Simulation summary

In3PAs2 (I-4m2) was studied in revPBE+D3(BJ) (remark: doubtful: it includes the strain energy of another functional's geometry), where its formation energy equals -0.1 eV per atom.
Within PBE, Pb3HfF10 (Pmmm) is found to have a formation energy of -2.8 eV per atom.
Within SevenNet-l3i5 (machine-learned potential), Ba2TaSnO6 (P4/mmm) is found to have a formation energy of -2.5 eV per atom.
Within MACE-MPA-0 (machine-learned potential), TiMoC2 (P4/mmm) is found to have a formation energy of -0.4 eV per atom.
Within PET-MAD-S 1.6 (machine-learned potential), Li3SI (R3) is found to have a formation energy of -1.4 eV per atom.
Within SevenNet-0 (machine-learned potential), BaTi2HfO6 (P4/mmm) is found to have a formation energy of -2.8 eV per atom.
MnRhSb6 (C2/m) was studied in PET-OMat-S (machine-learned potential), where its formation energy equals -0.2 eV per atom.
Within PBEsol, LaYRu6Si4 (Pmmm) is found to have a formation energy of -0.7 eV per atom.
Within SevenNet-l3i5 (machine-learned potential), ZrGeO4 (P-421m) is found to have a formation energy of -2.4 eV per atom.
Within PBE+D3(BJ), Re2Mo2S3Te5 (Pm) is found to have a formation energy of -0.3 eV per atom.
PdAu (Fd-3m) was studied in r²SCAN, where its formation energy equals -0.1 eV per atom.
Within r²SCAN, B2NP (P3m1) is found to have a formation energy of -0.3 eV per atom.
Within MACE-MPA-0 (machine-learned potential), Pt4GeSi (P-6) is found to have a formation energy of -0.5 eV per atom.
Within r²SCAN, Pt2NiCuAl4 (Amm2) (remark: doubtful: it includes the strain energy of another functional's geometry) is found to have a formation energy of -0.7 eV per atom.
Within LDA, Sn2Si2CGe3 (R3m) is found to have a formation energy of 0.5 eV per atom.
Within PBE, Nb2PAs (P-6m2) is found to have a formation energy of -0.8 eV per atom.
Within PBE, YLi2B2C (I4/mmm) is found to have a formation energy of -0.2 eV per atom.
Pb2CGe (P3m1) was studied in PBE, where its formation energy equals 1.0 eV per atom.
Within PBE+D3(BJ), Bi2Te2S (R-3m) is found to have a formation energy of -0.3 eV per atom.
AgH4YO4 (P2/m) was studied in PBE+D3(BJ), where its formation energy equals -1.5 eV per atom.
Within PBEsol, InAl6N5As2 (Imm2) is found to have a formation energy of -0.8 eV per atom.
YRu2P2 (I4/mmm) was studied in PBE, where its formation energy equals -1.0 eV per atom.
Within PBE+D3(BJ), TaMoSe4 (P-6m2) is found to have a formation energy of -0.7 eV per atom.
Eu3Ag8B6 (Fmmm) was studied in PBE+U, where its formation energy equals 0.3 eV per atom.